DFT results

W₄AlC₂As (space group #187)
functional: LDA
density of states within about 0.2 eV of the Fermi level: 0.584 states/eV per atom

AlZn₃ (space group #166), biaxially strained by -1.5% in the (0001) plane
functional: r2SCAN
remark: doubtful
mean Fermi velocity: 13.98 10⁵ m/s

Zr4C3O (space group Pm-3m)
functional: MS2
formation energy: -1.43 eV/atom

Ti3InN (space group Pmmm)
functional: SCAN
formation energy: -1.05 eV/atom